Calculated properties

| crystal | space group | case | method | remark | result |
|---|---|---|---|---|---|
| PtLaAs | P63/mmc, no. 194 | phosphorus substituting for arsenic (PAs), 1-in-12 replacement | r2SCAN | - | lattice parameter a 4.365 Å; c-axis lattice parameter 16.32 Å; average distance from the impurity site to the 3 nearest atoms 2.415 Å; per-atom volume change ΔV/V_0 -0.441 % |
| Mo2C | P-31m, no. 162 | magnesium substituting for molybdenum (MgMo), 1-in-18 replacement | HSE06 | - | ΔE_sub 0.40 eV |
| Mg2IrZn2 | C2/c | (110) surface, 8.5 Å film | HSE06 | doubtful: it includes the strain energy of another functional's geometry | surface energy per unit area 1.03 J m⁻² |
| BaCu3O4 | Cmmm | As substituting for Cu (site 2 of 2), 1 in 12 | MACE-MPA-0 (machine-learned potential) | - | ΔE_sub -1.01 eV |
| ordered Zr0.875Ti0.125N | P4/mmm, no. 123 | hafnium substituting for zirconium (HfZr) (site 2 of 3), 1-in-14 replacement | r2SCAN+rVV10 | - | average DOS within approximately ±0.4 eV of the Fermi level 0.331 states/eV per atom |
| NiTaSi | Pnma, no. 62 | (100) surface plane, slab thickness = 6.2 Å | HSE06 | - | workfunction 4.82 eV |
| Bi2Mg | C2/m, no. 12 | (001) surface plane, slab thickness = 8.6 Å | HSE06 | doubtful | average DOS within approximately ±0.2 eV of the Fermi level 0.390 states/eV per atom |
| Ca2Pt3CuGa4 | P-4m2 | Na substituting for Ca, 1 in 8 | r2SCAN+SOC | - | average DOS within approximately ±0.4 eV of the Fermi level 0.426 states/eV per atom |
| ZrPd5Ag2 | I4/mmm | (100) surface, 8.1 Å film | EV93 | - | average DOS within approximately ±0.2 eV of the Fermi level 0.298 states/eV per atom |
| Pd8SbTe2 | - | (100)-oriented film, about 7 Å thick, orientation given in the ordered crystal's axes, with selenium in place of the outermost tellurium | MVS | - | calculated band-gap energy 0.00 eV |
| ordered Hf2.5Zr0.5Fe | Cm, no. 8 | - | PBEsol | - | average DOS within approximately ±0.4 eV of the Fermi level 1.176 states/eV per atom; mixing energy relative to Zr3Fe and Hf3Fe in the Cmcm structure 1.340 meV atom⁻¹ |
| Al4CO4 | Cmc21, no. 36 | molybdenum substituting for aluminum (MoAl) (site 1 of 3), 1-in-24 replacement | vdW-DF-C09 | - | total spin moment per cell 1 Bohr magnetons; maximum spin magnetic moment on a single atom 0.691 Bohr magnetons |
| In2Sc3Te6 | C2/m, no. 12 | (110) surface plane, slab thickness = 11.9 Å | PBEsol | - | surface energy per unit area 0.42 J m⁻² |
| Zr3Hf2S7Se3 | Cm, no. 8 | 2D sheet, 1-layer-thick film | rVV10 | - | cleaving energy 0.37 J m⁻² |
| Pt2YLa | Amm2, no. 38 | (010) surface plane, slab thickness = 3.8 Å | r2SCAN | - | surface energy per unit area 1.10 J m⁻² |
| GaCuSe2 | I-42m, no. 121 | - | HSE06 | doubtful: two programs disagree under PBEsol | c-axis lattice parameter 12.79 Å |
| Cu2GeS3 | Imm2, no. 44 | iodine substituting for sulfur (IS) (next to 2 Cu and 2 Ge), 1-in-15 replacement | r2SCAN | - | average DOS within approximately ±0.4 eV of the Fermi level 0.124 states/eV per atom |
| Hf2Y2N3 | C2/m, no. 12 | neutral yttrium-site vacancy (VY), pure-element reservoirs, 35-atom supercell | PET-OMat-S (machine-learned potential) | - | formation enthalpy 3.60 eV |
| sillimanite (Al2SiO5) | Pnma | Zn substituting for Si, 1 in 4 | MS0 | - | total spin moment per cell 2 Bohr magnetons; maximum spin magnetic moment on a single atom 0.712 Bohr magnetons |
| La2AsTe | R-3m, no. 166 | (11-20) surface plane, slab thickness = 11.0 Å | r2SCAN | - | surface energy per unit area 0.99 J m⁻² |
| CrV | Fd-3m, no. 227 | (111) surface plane, slab thickness = 16.6 Å | HSE06 | - | average DOS within approximately ±0.2 eV of the Fermi level 0.667 states/eV per atom |
| Hf4ZrTiN6 | P3 | neutral N interstitial, 36-atom cell, from the pure elements | WC | doubtful: it includes the strain energy of another functional's geometry | formation enthalpy 2.25 eV |
| Al5CuHf | P4/mmm, no. 123 | neutral boron interstitial (B_i), 28 atoms per supercell | HISS | - | average DOS within approximately ±0.4 eV of the Fermi level 0.323 states/eV per atom |
| Au3AgCa2Ge2S4Se4 | P2, no. 3 | - | r2SCAN | - | m_h* (harmonic average over directions) 0.592 m₀ |